Computed values

Q: What does ωB97X-D3(BJ) give for the exchange reaction MoO2F2(g) + BCl3(g) → MoO2ClF(g) + BCl2F(g)?
A: The d(Mo-F) for the reacting bond of reactant 1 is 1.84 Å, the Mayer bond order in reactant 1 of the Mo–F bond involved in the reaction is 0.82, the Hirshfeld charge q_Mo in reactant 1 is 1.10 e, the d(B–Cl) of the reacting bond in the second reactant is 1.74 Å, the Mayer bond index for the B-Cl bond that reacts in the second reactant is 1.33 and the Hirshfeld atomic charge q(B) in the second reactant is 0.16 e.

Q: What does ωB97X-D3(BJ) give for the MoClF4···BCl2F product complex formed by gas-phase ligand exchange between MoF5 and BCl3 (doublet)?
A: The Mo-F bond length (bond that breaks during the reaction) is 2.46 Å, the Mayer bond order for the molybdenum–fluorine bond that undergoes cleavage in the reaction is 0.14, the B-Cl bond length (bond that breaks during the reaction) is 3.16 Å, the Mayer bond order for the boron–chlorine bond that undergoes cleavage in the reaction is 0.04, the r(Mo–Cl) for the bond made in the reaction is 2.30 Å and the MBO(Mo–Cl) for the bond formed during the reaction is 1.07.

Q: What does ωB97X-D3(BJ) give for the exchange reaction MoOF4(g) + Al(C2H5)3(g) → MoO(C2H5)F3(g) + Al(C2H5)2F(g)?
A: The d(Mo-F) for the reacting bond of reactant 1 is 1.84 Å, the Mayer bond order in reactant 1 of the Mo–F bond involved in the reaction is 0.90, the Hirshfeld charge q_Mo in reactant 1 is 1.13 e, the d(Al–C) of the reacting bond in the second reactant is 1.96 Å, the Mayer bond index for the Al-C bond that reacts in the second reactant is 1.03 and the Hirshfeld atomic charge q(Al) in the second reactant is 0.57 e.

Q: What does ωB97X-D3(BJ) give for the transition state of the gas-phase protolysis Mo(OH)F5 + H2O → Mo(OH)2F4 + HF (singlet path)?
A: The length of the breaking Mo–F bond is 2.23 Å, the Mayer bond index of the breaking Mo···F bond is 0.45, the length of the breaking H–O bond is 1.26 Å, the Mayer bond index of the breaking H···O bond is 0.38, the Mo···O separation in the nascent bond is 2.05 Å and the Mayer bond order of the developing molybdenum–oxygen bond is 0.79.